First-principles data

formula  system  theory  remark  dissociation energy at 0 K [eV]
gas-phase dissociation NiCp(allyl)⁺ (rearranged) → Ni(allyl)⁺ + Cp  -  ωB97M-V//ωB97X-D3(BJ)  not checked against measurements  3.72
the gas-phase dissociation FeBr(CO)4⁻ → FeBr(CO)3⁻ + CO  -  ωB97M-V//ωB97X-D3(BJ)  not checked against measurements; the double hybrid and the other functionals disagree  0.69
gas-phase dissociation InMe2Cl⁺ → InMeCl⁺ + CH3  -  ωB97M-V//ωB97X-D3(BJ)  not checked against measurements  0.66
dissociation of gaseous AlBr3⁺ into AlBr2 and Br⁺  -  ωB97M-V//ωB97X-D3(BJ)  not checked against measurements  5.44
gas-phase dissociation TiCl3(StBu)⁻ → TiCl3 + StBu⁻  -  ωB97M-V//ωB97X-D3(BJ)  not checked against measurements; far from the other functionals  3.34
gas-phase dissociation SiH3(NEtMe)⁺ → SiH3 + NEtMe⁺ (rearranged)  -  ωB97M-V//ωB97X-D3(BJ)  not checked against measurements  1.04
gas-phase dissociation CH3CF=CH2⁺ → CH2=CF + CH3⁺  parent molecule: 2-fluoropropene  ωB97M-V//ωB97X-D3(BJ)  not checked against measurements  4.93
the gas-phase dissociation Ti(SiCl3)Cl3⁻ → Ti(SiCl3)Cl2 + Cl⁻  -  ωB97M-V//ωB97X-D3(BJ)  not checked against measurements  3.42
removal of one neutral hydrogen atom from SiHFBrI⁺ in vacuum to leave SiFBrI⁺  -  ωB97M-V//ωB97X-D3(BJ)  not checked against measurements  1.62
gas-phase dissociation SiMe2(NiPr2)⁺ → SiMe(NiPr2) + CH3⁺  -  ωB97M-V//ωB97X-D3(BJ)  not checked against measurements  6.60
formation of the NCO⁻ fragment ion from gas-phase PCl2(NCO)⁻ by neutral loss of PCl2  -  ωB97M-V//ωB97X-D3(BJ)  not checked against measurements  1.49
the gas-phase dissociation OsCl3⁺ → OsCl2 + Cl⁺  -  ωB97M-V//ωB97X-D3(BJ)  not checked against measurements  7.01
dissociation of gaseous NbOCl2⁺ into NbCl2 and O⁺  -  ωB97M-V//ωB97X-D3(BJ)  not checked against measurements  12.27
the gas-phase dissociation IrO2Br⁻ → IrOBr + O⁻  -  ωB97M-V//ωB97X-D3(BJ)  not checked against measurements; unsure, as CCSD(T) disagrees  5.98
the gas-phase dissociation Te(tBu)F⁺ → Te(tBu)⁺ + F  -  ωB97M-V//ωB97X-D3(BJ)  not checked against measurements  3.50
rearranged Mo(SiH3)F5⁺ → Mo(SiH3)F4 + F⁺ (gas phase)  -  ωB97M-V//ωB97X-D3(BJ)  not checked against measurements  14.23
gas-phase dissociation Rh(allyl)(CO)2⁺ → Rh(allyl)(CO) + CO⁺  -  ωB97M-V//ωB97X-D3(BJ)  not checked against measurements  8.30
gas-phase reaction Se(SiH3)2⁻ → Se(SiH3)⁻ + SiH3  -  ωB97M-V//ωB97X-D3(BJ)  not checked against measurements; the ion is at best metastable  0.63
the gas-phase dissociation IrO2I⁺ → IrOI + O⁺  -  ωB97M-V//ωB97X-D3(BJ)  not checked against measurements; includes a large, rough spin-orbit shift; a ground state's spin is unsure; spin-contaminated  8.94
the gas-phase dissociation Ta(NtBu)F2⁻ → Ta(NtBu)F + F⁻  -  ωB97M-V//ωB97X-D3(BJ)  not checked against measurements; spin-contaminated  4.70
the gas-phase dissociation WOS2⁺ (rearranged) → WOS⁺ + S  -  ωB97M-V//ωB97X-D3(BJ)  not checked against measurements  3.78
gas-phase dissociation Ru(C4H6)(CO)2⁺ → Ru(CO)2⁺ + 1,3-C4H6  ligand: butadiene  ωB97M-V//ωB97X-D3(BJ)  not checked against measurements  2.91
removal of one neutral fluorine atom from TaF(OH)⁺ in vacuum to leave Ta(OH)⁺  -  ωB97M-V//ωB97X-D3(BJ)  not checked against measurements; a ground state's spin is unsure  6.21
gas-phase dissociation Mo(NtBu)Cl2⁺ → MoCl2 + NtBu⁺ (rearranged)  -  ωB97M-V//ωB97X-D3(BJ)  not checked against measurements  2.81
gas-phase dissociation WCp(CO)(NO)⁻ → WCp(CO)⁻ + NO  -  ωB97M-V//ωB97X-D3(BJ)  not checked against measurements; far from the other functionals; a ground state's spin is unsure; spin-contaminated  4.23
the gas-phase dissociation HfI(NMe2)2⁺ → HfI(NMe2)⁺ + NMe2  -  ωB97M-V//ωB97X-D3(BJ)  not checked against measurements  4.53
gas-phase dissociation SiH(NHtBu)⁺ → Si(NHtBu) + H⁺  -  ωB97M-V//ωB97X-D3(BJ)  not checked against measurements  8.75
gas-phase dissociation GeH3(OMe)⁺ → GeH3⁺ + OCH3  -  ωB97M-V//ωB97X-D3(BJ)  not checked against measurements  2.00
the gas-phase dissociation MoH2Cl3⁺ (rearranged) → MoH2Cl2 + Cl⁺  -  ωB97M-V//ωB97X-D3(BJ)  not checked against measurements  7.76
gas-phase dissociation Co(acac)2⁻ → Co(acac)⁻ + acac  acac: acetylacetonato  ωB97M-V//ωB97X-D3(BJ)  not checked against measurements; the double hybrid and the other functionals disagree; a ground state's spin is unsure  4.27
gas-phase dissociation GeCl2(OMe)⁺ → GeCl(OMe)⁺ + Cl  -  ωB97M-V//ωB97X-D3(BJ)  not checked against measurements  3.45
IrOI2⁻(g) → IrOI⁻(g) + I(g)  -  ωB97M-V//ωB97X-D3(BJ)  not checked against measurements; includes a large, rough spin-orbit shift; a ground state's spin is unsure  2.38